Simulation summary

Crystal, Space group, Case, experiment, Functional, Remark, E_vac − E_VBM [eV]
BiSb5Se3Te6, Cm, "sheet, 2 layers", -, PBE, doubtful, 4.94
ScGaN2, P3m1, "(11-20) surface, 10.2 Å film", -, PBEsol, -, 4.21
In4AlAs5, R3m, "(11-20) surface, 8.5 Å film", -, PBEsol, -, 5.03
Ga4Te3Se, -, sheet, -, HSE06@PBE, doubtful, 5.78
3C-AlN, -, "(110) slab, 13.9 Å thick film", "AlN (P63mc): ionisation energy 9.5 eV (air-exposed epitaxial film, unchanged after sputter and anneal, synchrotron ARUPS)", LDA, -, 5.77
Ba2YTaO6, "Fm-3m, #225", "(110) slab, 6.0 Å thick film", -, HSE06@PBE, -, 6.13
K4ZnP2, "R-3m, #166", "(11-20) slab, 11.2 Å thick film", -, HSE06@PBE, -, 3.16
ZrTe2, -, two-dimensional structure, -, HSE06, "doubtful: the k-points may have missed a band edge, or a crossing of bands", 4.97